First-principles data

compound & space group & case & theory & mean Pt 4f7/2 binding energy with a core hole [eV] & range of the Pt 4f7/2 binding energies over the sites [eV] \\
\hline
Ba3Pt & Pnma & element: Pt & r2SCAN, with a core hole & 71.29 & 0.00 \\